{"formula": "PtAsO4", "sg": "I41md", "xc": "r2SCAN", "plasma frequency [eV]": 2.94, "rms Fermi velocity [×10⁵ m/s]": 3.74, "resistivity times mean free path [×10⁻¹⁶ Ω m²]": 22.3, "lowest plasma frequency [eV]": 1.11, "highest plasma frequency [eV]": 3.52, "resistivity times mean free path along best axis [×10⁻¹⁶ Ω m²]": 15.9}
{"formula": "Ca2Pt2ZnAl", "sg": "Ibam", "xc": "r2SCAN", "plasma frequency [eV]": 4.38, "rms Fermi velocity [×10⁵ m/s]": 6.08, "resistivity times mean free path [×10⁻¹⁶ Ω m²]": 16.8, "lowest plasma frequency [eV]": 2.28, "highest plasma frequency [eV]": 5.20, "resistivity times mean free path along best axis [×10⁻¹⁶ Ω m²]": 12.2}